Calculated properties

Task: estimate the r²SCAN+rVV10 result for the reaction O-H* + Hf(NMe2)4 → O-Hf(NMe2)3* + HNMe2 (Hf(NMe2)4 = tetrakis(dimethylamido)hafnium) at a full inhibitor layer of pyrrole (bound by pyrrole + OH* → C4H4N* + H2O; 3.3 per nm²) on amorphous HfO2 with 6.7 OH per nm² (1.19 nm² cell) (remark: not checked against measurements; one patch of a glass that a learned potential made).
Answer: reaction energy (from the separated reactants to the adsorbed products) -0.40 eV and reaction energy (from the separated reactants to the separated products) -0.94 eV

Task: estimate the optB88-vdW//r²SCAN+rVV10 result for the reaction O-H* + HfCp2Me2 → O-Hf(C5H5)Me2* + CpH (HfCp2Me2 = bis(cyclopentadienyl)dimethylhafnium) on amorphous Ta₂O₅ with 4.7 OH/nm² (lateral cell area: 1.27 nm²) (remark: not checked against measurements; one patch of a glass that a learned potential made; the slab has a lower form).
Answer: reaction energy (from the separated reactants to the adsorbed products) -1.55 eV, reaction energy (from the separated reactants to the separated products) -0.67 eV, reaction energy (from the separated reactants to the separated products, with the surface annealed) -0.87 eV and desorption energy of the gaseous product 0.87 eV

Q: What does optB88-vdW//rev-vdW-DF2 give for the splitting of surface-bound HI into surface-bound H and I atoms on (101̄1)-oriented, Si-terminated hexagonal MoSi₂ (remark: not checked against measurements; the surface itself rearranges)?
A: The reaction energy (each species adsorbed separately) is -1.66 eV.

Task: estimate the ωB97M-V//r²SCAN+rVV10 result for the reaction O-H* + Ru(cymene)(chd) → O-Ru(cymene)(chd·H)* (Ru(cymene)(chd) = (1,3-cyclohexadiene)(p-cymene)ruthenium) on methylated amorphous SiO2 (a model of SiOCH), with 2.8 Si-CH3 and 1.4 OH per nm² (1.45 nm² cell) (remark: not checked against measurements; one patch of a glass that a learned potential made; the slab may have a lower form).
Answer: reaction energy (from the separated reactants to the adsorbed products) -0.80 eV

Q: What does r²SCAN+rVV10 give for the reaction AlMe2(OiPr) → AlC4H10O* + CH3* (AlMe2(OiPr) = isopropoxodimethylaluminium) at a full inhibitor layer of aniline (bound by aniline → C6H6N* + ½ H2; 2.0 per nm²) on W(110) (clean surface) (lateral cell area: 1.48 nm²) (remark: not checked against measurements)?
A: The reaction energy (from the separated reactants to the adsorbed products) is -1.87 eV.

Task: estimate the rev-vdW-DF2 result for the reaction H2* → 2 H* on Rh(111) precovered with 13.9 H per nm² (1.01 nm² cell) (remark: not checked against measurements).
Answer: reaction energy (each species adsorbed separately) -0.75 eV

Task: estimate the r²SCAN+rVV10//rev-vdW-DF2 result for C₂H₅_ads → CH₃CH_ads + H_ads on silicon-terminated NbSi₂(101̄2) (remark: not checked against measurements).
Answer: reaction energy (each species adsorbed separately) 0.12 eV

Q: What does rev-vdW-DF2 give for the reaction Ni(acac)2* → Ni(CH3C(O)CC(CH3)O)(acac)* + H* on Al/Ni-terminated NiAl(110) (acac: acetylacetonate) (remark: this method puts whole depositions too far uphill)?
A: The reaction energy (each species adsorbed separately) is -0.90 eV.

Task: estimate the HSE06-D3(BJ)//r²SCAN+rVV10 result for the etch step (*N)2SiF2 + FNO(g) → (*N)SiF3 + *N(NO) (FNO breaking the Si-N back bond; once the site has reacted with 1 HF; the site also has a dative bond to *NH2) on β-Si₃N₄(0001) with surface densities of 6.0 NH₂/nm² and 6.0 NH/nm² (lateral cell area of 1.50 nm²) (remark: not checked against measurements; other bonds change too).
Answer: reaction energy (from the separated reactants to the product, at the best site found) -0.69 eV

Task: estimate the rev-vdW-DF2 result for Al–F bond cleavage in Al(CH₃CH(CH₂)CH₃)F₂* to give Al(CH₃CH(CH₂)CH₃)F* and F* on the Al-terminated γ-TiAl(110) surface (remark: this method puts whole depositions too far uphill).
Answer: reaction energy (each species adsorbed separately) 0.43 eV

Task: estimate the r²SCAN+rVV10//rev-vdW-DF2 result for CH₃CH(CH₃)NCH₂(ads) → CH₃CH(CH₃)NCH(ads) + H(ads) on NiSi(111) with mixed Ni/Si termination (remark: not checked against measurements).
Answer: reaction energy (each species adsorbed separately) 0.03 eV

Q: What does RPBE//rev-vdW-DF2 give for the surface reaction Ta(NH₂)(HI)I₂* → Ta(NH₂)I₂* + HI* on the N termination of ε-phase TaN(101̄1) (remark: this method puts whole depositions too far uphill)?
A: The reaction energy (each species adsorbed separately) is -0.67 eV.